First-principles data

gaseous TaH2F3, name: trifluorodihydridotantalum by ωB97X-D3(BJ) -> widest F–Ta–H angle 120 °, angle between two Ta–H bonds 121 °